DFT results

1. Ruddlesden-Popper distrontium iridium tetroxide: r2SCAN net magnetic moment μ 0.14 μB/atom; vs experimental value: saturation moment per atom 0.02 μB (weak ferromagnetic net moment from canted spins)
2. inverse spinel cupric ferrite [Imma]: r²SCAN+U net magnetic moment μ 0.14 μB/atom; vs experimental value: CuFe2O4 (spinel, Fd-3m): saturation moment per atom 0.186 μB (0 K)
3. Cd2Re2O7 [Fd-3m]: vdW-DF3-opt2 net magnetic moment μ 0.00 μB/atom
4. La2ZnGe [P21/m]: r2SCAN net magnetic moment μ 0.00 μB/atom
5. Sr4PS2 [Cmcm]: r²SCAN+rVV10 net magnetic moment μ 0.00 μB/atom
6. Mn8La7CaO24 [P4/mmm]: r²SCAN+U net magnetic moment μ 0.78 μB/atom
7. PuCeNa2Se4 [P2/m]: r²SCAN+rVV10 net magnetic moment μ 0.75 μB/atom
8. MnLaSrO4 [Cmcm]: r²SCAN+U net magnetic moment μ 0.57 μB/atom
9. U2AgLi6N6 [P-31c]: r2SCAN net magnetic moment μ 0.00 μB/atom
10. FeCuNa2F7 [C2/c]: r²SCAN+U net magnetic moment μ 0.00 μB/atom
11. Ba2As [Fm-3m]: r²SCAN+rVV10 net magnetic moment μ 0.00 μB/atom
12. MgCu2-type Pt2Ce: HSE06 (remark: in its own antiferromagnetic order) net magnetic moment μ 0.00 μB/atom
13. Rb8Br4Cl3 [C2/m]: r²SCAN+rVV10 net magnetic moment μ 0.00 μB/atom
14. NiFeCr2 [Cmm2]: r2SCAN net magnetic moment μ 0.81 μB/atom
15. LiBa2Pt [R3m]: r²SCAN+rVV10 net magnetic moment μ 0.00 μB/atom
16. TiNbO4 [I-4m2]: r²SCAN+U net magnetic moment μ 0.14 μB/atom
17. In2Ba4O [P-1]: r2SCAN net magnetic moment μ 0.00 μB/atom
18. Ba3Ca2Sb3 [P63/mcm]: r²SCAN+rVV10 net magnetic moment μ 0.00 μB/atom
19. AgTcO4F [P-1]: r²SCAN+rVV10 net magnetic moment μ 0.00 μB/atom